First-principles data

According to r²SCAN + spin-orbit coupling, tetragonal Hf4CoRh3 [I4/mmm] has a magnetic anisotropy constant of 0.075 MJ/m³ and a magnetic anisotropy energy of 0.064 meV per magnetic atom.
At the r²SCAN + spin-orbit coupling level, monoclinic Ti3Ta2Co2 [C2/m] shows a magnetic anisotropy constant of 0.34 MJ/m³ and a magnetic anisotropy energy of 0.11 meV per magnetic atom.
At the r²SCAN + spin-orbit coupling level, tetragonal MgMnWO6 [P42nm] shows a magnetic anisotropy constant of -0.086 MJ/m³ and a magnetic anisotropy energy of -0.050 meV per magnetic atom.
At the r²SCAN + spin-orbit coupling level, trigonal BaMo(PO4)2 [P-3] shows a magnetic anisotropy constant of -2.50 MJ/m³ and a magnetic anisotropy energy of -2.6 meV per magnetic atom.
According to r²SCAN + spin-orbit coupling, orthorhombic Ni5RhGa2 [Pbam] has a magnetic anisotropy constant of 0.080 MJ/m³ and a magnetic anisotropy energy of 0.0077 meV per magnetic atom.
At the r²SCAN + spin-orbit coupling level, orthorhombic TiMnCoGa [Pmmm] shows a magnetic anisotropy constant of 0.77 MJ/m³ and a magnetic anisotropy energy of 0.13 meV per magnetic atom.
At the r²SCAN + spin-orbit coupling level, orthorhombic Ti4MnGa3 [Pmm2] shows a magnetic anisotropy constant of 0.054 MJ/m³ and a magnetic anisotropy energy of 0.043 meV per magnetic atom.
According to r²SCAN + spin-orbit coupling, orthorhombic RuO2F [Pnna] has a magnetic anisotropy constant of 1.28 MJ/m³ and a magnetic anisotropy energy of 0.42 meV per magnetic atom.
According to r²SCAN + spin-orbit coupling, ThMn4Al8 [I4/mmm] has a magnetic anisotropy constant of -3.16 MJ/m³ and a magnetic anisotropy energy of -1.0 meV per magnetic atom.
At the r²SCAN + spin-orbit coupling level, CrB-type manganese monoboride shows a magnetic anisotropy constant of 0.30 MJ/m³, a magnetic anisotropy energy of 0.031 meV per magnetic atom, a magnetic anisotropy field of 0.51 T, a magnetic hardness parameter of 0.42 and a bound on the energy product of 386 kJ/m³.
According to r²SCAN + spin-orbit coupling, hexagonal NbMnB4 [P6/mmm] has a magnetic anisotropy constant of -0.43 MJ/m³ and a magnetic anisotropy energy of -0.14 meV per magnetic atom.
According to r²SCAN + spin-orbit coupling, orthorhombic Ni4Rh3Ir4 [Immm] has a magnetic anisotropy constant of 0.44 MJ/m³ and a magnetic anisotropy energy of 0.13 meV per magnetic atom.
According to r²SCAN + spin-orbit coupling, NiPdPtIn [F-43m] has a magnetic anisotropy constant of -0.96 MJ/m³ and a magnetic anisotropy energy of -0.36 meV per magnetic atom.
According to r²SCAN + spin-orbit coupling, orthorhombic Na2InVF8 [Cmmm] has a magnetic anisotropy constant of 0.053 MJ/m³ and a magnetic anisotropy energy of 0.054 meV per magnetic atom.
At the r²SCAN + spin-orbit coupling level, orthorhombic VFe14Ir [Cmmm] shows a magnetic anisotropy constant of 0.50 MJ/m³, a magnetic anisotropy energy of 0.040 meV per magnetic atom, a magnetic anisotropy field of 0.59 T, a magnetic hardness parameter of 0.37 and a bound on the energy product of 721 kJ/m³.
At the r²SCAN + spin-orbit coupling level, rhombohedral CrZrTi2S6 [R3] shows a magnetic anisotropy constant of -0.043 MJ/m³ and a magnetic anisotropy energy of -0.025 meV per magnetic atom.